Formula  Space group  System  Functional  Remark  Result  experiment
B1 Co1 Ni1  Fdd2  Al_Co defect, substituted fraction x = 1/8  DFT (r2SCAN)  -  cell parameter a 7.858 Å; b-axis lattice constant 9.322 Å; lattice parameter c 6.129 Å; average distance from the dopant site to its 4 nearest neighbors 2.182 Å; change in cell volume per atom 1.960 %  -
Al9 Cu4 Pt2  R3  -  DFT (r2SCAN)  -  cell parameter a 7.231 Å; lattice parameter c 15.02 Å  -
Ga1 Ge1 Mn1  P4/nmm  -  DFT (r2SCAN)  -  cell parameter a 4.014 Å; lattice parameter c 5.896 Å  a = 3.963, c = 5.895 Å (Cu2Sb type)
ordered InP0.5As0.25Sb0.25  Amm2  Se_As defect (site 2 of 2), substituted fraction x = 1/4  DFT (r2SCAN)  -  cell parameter a 4.354 Å; b-axis lattice constant 8.677 Å; lattice parameter c 24.53 Å; average distance from the dopant site to its 4 nearest neighbors 2.757 Å; change in cell volume per atom 1.262 %  -
orthorhombic Ca3Mn2O7  Cmc21  Cr_Mn defect, substituted fraction x = 1/8  DFT (r2SCAN)  not the ground state  cell parameter a 19.30 Å; b-axis lattice constant 5.245 Å; lattice parameter c 5.257 Å; average distance from the dopant site to its 6 nearest neighbors 1.904 Å; change in cell volume per atom 0.225 %  -
TaRhNiZn  I-4m2  -  DFT (r2SCAN)  -  cell parameter a 3.885 Å; lattice parameter c 7.248 Å; crystallographic density D_x 12.39 g cm⁻³; average nearest-neighbor distance 2.656 Å; shortest nearest-neighbor distance 2.656 Å  -
Hf4 O5  I4/m  -  DFT (r2SCAN)  -  cell parameter a 6.966 Å; lattice parameter c 4.365 Å; crystallographic density D_x 12.45 g cm⁻³; average nearest-neighbor distance 2.154 Å; mean separation ⟨d⟩ between oxygen and its 4 closest neighbors 2.211 Å  -
B1 F5 Ni1  C2/c  -  DFT (r2SCAN)  not the ground state  cell parameter a 7.328 Å; b-axis lattice constant 7.042 Å; lattice parameter c 7.165 Å  -
Al2 Pd1 Pt1 Zr2  P-6m2  -  DFT (r2SCAN)  -  cell parameter a 4.542 Å; lattice parameter c 5.772 Å  -
Hf1 Mo1 Se8 Sn2  -  nanosheet  DFT (r2SCAN)  -  cell parameter a 7.405 Å; b-axis lattice constant 13.39 Å; z_max − z_min of the atomic positions 3.209 Å  -
TaV2  P63/mmc  -  DFT (r2SCAN)  -  cell parameter a 5.068 Å; lattice parameter c 8.043 Å; crystallographic density D_x 10.50 g cm⁻³; average nearest-neighbor distance 2.624 Å; shortest nearest-neighbor distance 2.487 Å  -
C40 chromium disilicide  P6222  Cd_Si defect, 16.7% Cd substitution  DFT (r2SCAN)  -  cell parameter a 4.560 Å; lattice parameter c 6.434 Å; average distance from the dopant site to its 10 nearest neighbors 2.627 Å; change in cell volume per atom 11.03 %  -
Se2 Te1  C2  Al_Te defect, substituted fraction x = 1/8  r2SCAN+D3(BJ)  -  cell parameter a 7.416 Å; b-axis lattice constant 4.223 Å; lattice parameter c 5.328 Å; average distance from the dopant site to its 2 nearest neighbors 2.461 Å; change in cell volume per atom -4.273 %  -
Sr3Mg4La  P4/mmm  Na substituting for Sr (8-fold site), 1 in 12  DFT (r2SCAN)  -  cell parameter a 4.080 Å; lattice parameter c 16.76 Å; average distance from the dopant site to its 8 nearest neighbors 3.349 Å; change in cell volume per atom -1.261 %  -
Ca2Zn2As3  P-1  Au substituting for Zn (site 1 of 2), 1 in 8  DFT (r2SCAN)  -  cell parameter a 4.155 Å; b-axis lattice constant 8.079 Å; lattice parameter c 9.687 Å; average distance from the dopant site to its 4 nearest neighbors 2.669 Å; change in cell volume per atom 0.501 %  -
Al2 P1 Zr6  P31m  -  DFT (r2SCAN)  -  cell parameter a 7.588 Å; lattice parameter c 3.697 Å  -
Al1 Ga5 P1 Sb5  P1  Se_Sb defect (site 5 of 5), substituted fraction x = 1/10  DFT (r2SCAN)  -  cell parameter a 4.268 Å; b-axis lattice constant 7.375 Å; lattice parameter c 11.24 Å; average distance from the dopant site to its 4 nearest neighbors 2.608 Å; change in cell volume per atom -0.640 %  -
Pb1 Pd1 Ti1  F-43m  -  DFT (r2SCAN)  -  cell parameter a 6.268 Å  -
Hf2SnSe4Te2  P3m1  La substituting for Hf (next to 6 Se), 1 in 8  r2SCAN+D3(BJ)  -  cell parameter a 3.905 Å; lattice parameter c 19.00 Å; average distance from the dopant site to its 6 nearest neighbors 2.908 Å; change in cell volume per atom 0.980 %  -
Ni3 Pt1 Si2  P4mm  -  DFT (r2SCAN)  -  cell parameter a 3.483 Å; lattice parameter c 5.938 Å  -
Ag2 Ga1 S3  Cc  P_S defect (site 3 of 3), substituted fraction x = 1/24  DFT (r2SCAN)  -  cell parameter a 6.786 Å; b-axis lattice constant 12.14 Å; lattice parameter c 6.691 Å; average distance from the dopant site to its 4 nearest neighbors 2.390 Å; change in cell volume per atom -0.145 %  -
Sr10Si10O  C2/m  -  DFT (r2SCAN)  doubtful: a label or description may not fit the structure that was computed  cell parameter a 18.52 Å  -
1T-zirconium ditelluride  P-3m1  Re_Zr defect, substituted fraction x = 1/9  rVV10  -  cell parameter a 3.956 Å; lattice parameter c 6.783 Å; average distance from the dopant site to its 6 nearest neighbors 2.826 Å; change in cell volume per atom -2.240 %  -
As8 Ir1 Pd3  R-3  Si_As defect (next to 1 As and 3 Pd), substituted fraction x = 1/16  DFT (r2SCAN)  -  cell parameter a 8.460 Å; lattice parameter c 10.47 Å; average distance from the dopant site to its 4 nearest neighbors 2.436 Å; change in cell volume per atom -0.399 %  -